DFT results

bare TiN(100) surface, reaction [C2H3O2]* + Zr(NMe2)4 → NMe2* + [C2H3O2]Zr(NMe2)3* (Zr(NMe2)4 = tetrakis(dimethylamido)zirconium) at a full inhibitor layer of acetic acid (bound by AcOH → C2H3O2* + ½ H2; 5.6 per nm²), 1.78 nm² cell by r2SCAN+rVV10 (remark: an unconfirmed saddle) → reacting Zr-O distance at the transition state 2.16 Å, reacting N-Ti distance at the transition state 2.47 Å, reacting Zr-N distance at the transition state 2.44 Å, reacting O-Ti distance at the transition state 4.19 Å